Crystal; Space group; System; Functional; Remark; Total magnetic moment per atom [μB per atom]
monoclinic PdNi3; #12; (010) surface plane, film thickness 6.4 Å; LDA; -; 0.60
orthorhombic GdSI; #59; -; r²SCAN+D3(BJ); -; 2.33
Ru2CoCuAl4; P4mm; (110) surface, 10.5 Å film; r²SCAN; -; 0.09
orthorhombic HfCo6Ga5; #65; (010) surface plane, film thickness 12.2 Å; GGA-PBEsol; doubtful; 0.00